Computed values

formula	space group	system	theory	remark	largest spin moment on one atom [μB]	experiment
MgSnFeF6	C2	(100) surface, 5.3 Å film	r²SCAN+rVV10	-	3.452	-
orthorhombic CuGeO3	Pmma	sheet, 1 layer	r²SCAN+D3(BJ)	not the ground state	0.656	-
sanguite (potassium trichlorocuprate(II))	-	-	PBEsol+D3(BJ)	not the ground state	0.038	-
delafossite silver aluminum oxide	R-3m, rhombohedral	Ag-site Ru, 1 in every 7 substituted	r²SCAN	doubtful: differences from other cells or methods may come from unequal k-meshes, smearings or other settings	1.735	-
CsGdMnSe3	Cmcm, orthorhombic	-	GGA-PBEsol	not the ground state	7.019	-
FrRhF6	R-3	-	r²SCAN	-	1.126	-
iron(III) oxide (Fe2O3)	R-3c, rhombohedral	-	N12-SX	-	0.934	Fe2O3 (α, corundum, R-3c): ordered moment 5 μB (for Fe)
Mg2CrCo3S8	R-3m, rhombohedral	-	BEEF-vdW	not the ground state	2.816	-
CaMn2NAs	Cmcm, orthorhombic	-	r²SCAN+rVV10	-	3.305	-
Pu2SOF2	P-4m2, tetragonal	-	PBEsol+U	doubtful: the result may have an error that comes from the set-up or the analysis	4.531	-
titanium dibromide (TiBr2)	C2/m, monoclinic	neutral Ti interstitial, supercell size: 36 atoms	r²SCAN+D3(BJ)	-	1.599	-
Mg4VO5	I4/m	-	r²SCAN	not the ground state	2.360	-